[RPA, on RPBE's structures] L12 Pd3V (1 1 1): E_ads(H) from the RPA = -0.56 eV
[RPA, on RPBE's structures] Zn2Rh3Sb (11-20) (P-3m1): E_ads(H) from the RPA = -0.46 eV, CO adsorption energy (RPA) = -1.38 eV, adsorption energy difference (H minus CO) in the random phase approximation = 0.92 eV
[RPA, on RPBE's structures] Ga2ZnTi (1 1 1) (P4/mmm), sites: 1: E_ads(H) from the RPA = -0.21 eV, E_ads(S) from the RPA = -1.88 eV, adsorption energy difference (H minus S) in the random phase approximation = 1.66 eV
[RPA, on RPBE's structures] NiCo3 (0001) (P6_3/mmc), sites: 1: E_ads(H) from the RPA = -0.40 eV, CO adsorption energy (RPA) = -0.92 eV, adsorption energy difference (H minus CO) in the random phase approximation = 0.51 eV
[RPA, on RPBE's structures] AlPtCa (0 1 0) (Pnma), sites: 1: E_ads(H) from the RPA = -0.28 eV
[RPA, on RPBE's structures] Al2GeS (1 1 0) (I-42d), sites: 1: E_ads(H) from the RPA = -0.07 eV
[RPA, on RPBE's structures] PdAu (R-3m), (01-12) surface, sites: 1: E_ads(H) from the RPA = -0.41 eV, E_ads(O) from the RPA = 1.72 eV, adsorption energy difference (H minus O) in the random phase approximation = -2.14 eV
[RPA, on RPBE's structures] L12 YPd3 (Pm-3m), (111) surface, sites: 1: E_ads(H) from the RPA = -0.83 eV, E_ads(S) from the RPA = -1.96 eV, adsorption energy difference (H minus S) in the random phase approximation = 1.13 eV
[RPA, on RPBE's structures] Hf3LiN4 (0 0 1) (I4/mmm), sites: 1: E_ads(H) from the RPA = -0.20 eV
[RPA, on RPBE's structures] Fe5SiB2 (I4/mcm), (001) surface, sites: 1: E_ads(H) from the RPA = -0.49 eV
[RPA, on RPBE's structures] Ta2S (Pbcm), (001) surface, sites: 1: E_ads(H) from the RPA = -0.94 eV
[RPA, on RPBE's structures] Nb2SnB (P63/mmc), (0001) surface, sites: 1: E_ads(H) from the RPA = -1.24 eV